Simulation summary

[DFT-r2SCAN] monoclinic hafnium oxide, C-for-O substitution, 4-coordinate O site, mean O–Hf bond length 2.20 Å, spin-only moments 1 μB (charge -1) and 0 μB (charge -2) (remark: one charge is never the lowest (negative U); the host also self-traps holes; such barriers missed their lab check, and real ones can be far lower): Marcus barrier for valence-band hole capture by the -2 charge state = 0.50 eV
[DD-r2SCAN] diamond-cubic germanium, N–vacancy pair (V_Ge–N_Ge), spin-polarized, total moment 0 μB at charge state -1 and 1 μB at charge state -2 (remark: the spin is unsure; other motions may carry the capture; depends on the cell's size; such barriers missed their lab check, and real ones can be far lower): Marcus barrier for valence-band hole capture by the -2 charge state = 0.45 eV
[DD-r2SCAN] zinc-blende SiGe, Se-for-Si substitution, chemically ordered alloy, total spin moment of 1 μ_B in the +1 charge state and 0 μ_B in the 0 charge state (remark: such barriers missed their lab check, and real ones can be far lower): nonradiative electron capture barrier in the Marcus approximation, charge state +1 before capture = 1.05 eV
[HISS] wurtzite GaN (P63mc), In on Ga's site next to a vacancy of N, net spin 0 μB at charge +1 and 1 μB at charge 0 (remark: the carrier changes its orbital on the way; such barriers missed their lab check, and real ones can be far lower): nonradiative electron capture barrier in the Marcus approximation, charge state +1 before capture = 0.02 eV
[DFT-HSE06] diamond cubic silicon (Fd-3m), N–vacancy pair (V_Si–N_Si), spin-polarized, total moment 0 μB at charge state +1 and 1 μB at charge state 0 (remark: other motions may carry the capture; such barriers missed their lab check, and real ones can be far lower): nonradiative electron capture barrier in the Marcus approximation, charge state +1 before capture = 0.99 eV
[DD-r2SCAN] zinc-blende InP (F-43m), Ga on P's site, net spin 0 μB at charge +4 and 1 μB at charge +3, in a metastable form at charge +3 (remark: it has rearranged away from the named sites; one charge is never the lowest (negative U); other motions may carry the capture; such barriers missed their lab check, and real ones can be far lower): nonradiative electron capture barrier in the Marcus approximation, charge state +4 before capture = 0.62 eV
[HISS] cubic boron arsenide (F-43m), B-site vacancy, spin-polarized, total moment 2 μB at charge state -1 and 1 μB at charge state -2 (remark: the spin is unsure; the carrier changes its orbital on the way; such barriers missed their lab check, and real ones can be far lower): nonradiative electron capture barrier in the Marcus approximation, charge state -1 before capture = 0.75 eV, Marcus barrier for valence-band hole capture by the -2 charge state = 2.40 eV
[DD-r2SCAN] low quartz (silica), P-for-O substitution, total magnetic moment 1 μB for q = +2 and 2 μB for q = +1, metastable configuration at q = +1 (remark: it has rearranged away from the named sites; the carrier changes its orbital on the way; one vibration describes it poorly; such barriers missed their lab check, and real ones can be far lower): nonradiative electron capture barrier in the Marcus approximation, charge state +2 before capture = 1.49 eV
[DFT-HSE06] HfZrO4 (Pc), vacancy of Zr, net spin 0 μB at charge 0 and 1 μB at charge -1 (remark: the same atoms are lower as another defect; a lower electronic state was found; one vibration describes it poorly; the host also self-traps holes; from an extrapolated curve; such barriers missed their lab check, and real ones can be far lower): Marcus barrier for valence-band hole capture by the -1 charge state = 0.26 eV
[DD-r2SCAN] monoclinic gallium oxide, Li-for-Ga substitution, Ga site with 6 O ligands, mean bond length 2.00 Å, net spin moment 1 μB when the charge is -1 and 0 μB when it is -2, metastable geometry at charge -1 (remark: the carrier changes its orbital on the way; the host also self-traps holes; such barriers missed their lab check, and real ones can be far lower): Marcus barrier for valence-band hole capture by the -2 charge state = 0.16 eV
[HISS] rock-salt magnesium oxide, P-for-O substitution, spin-polarized, total moment 0 μB at charge state +3 and 1 μB at charge state +2 (remark: it has rearranged away from the named sites; a lower electronic state was found; one charge is never the lowest (negative U); the carrier changes its orbital on the way; one vibration describes it poorly; such barriers missed their lab check, and real ones can be far lower): nonradiative electron capture barrier in the Marcus approximation, charge state +3 before capture = 0.15 eV, classical barrier to hole trapping by the defect in charge state +2, from configuration-coordinate curves = 0.02 eV, Marcus barrier for valence-band hole capture by the +2 charge state = 0.00 eV
[HISS] beta-Si3N4 (P63/m), interstitial C, net spin 1 μB at charge +1 and 2 μB at charge 0, in a metastable form at charge +1 (remark: the carrier changes its orbital on the way; one vibration describes it poorly; from an extrapolated curve; such barriers missed their lab check, and real ones can be far lower): nonradiative electron capture barrier in the Marcus approximation, charge state +1 before capture = 0.71 eV, classical barrier to hole trapping by the defect in charge state 0, from configuration-coordinate curves = 0.10 eV, Marcus barrier for valence-band hole capture by the 0 charge state = 0.09 eV